When the niobium-lanthanum pair (NbHf–LaHf) in monoclinic hafnium(IV) oxide in P2_1/c (charge -1, spin 1/2, about C1 symmetry, nucleus: O with 1 Hf at 2.01 Å, 1 Nb at 2.02 Å and 1 La at 2.39 Å, 2.02 Å from the atom with the most spin) is calculated with HSE06, the principal component of A(¹⁷O) with the smallest absolute value is -6.91 MHz, the intermediate-magnitude principal value of the ¹⁷O hyperfine tensor is 7.65 MHz, the ¹⁷O principal hyperfine coupling constant (largest in magnitude) is 9.00 MHz and the core-polarization contribution to the ¹⁷O isotropic hyperfine coupling constant is 2.14 MHz.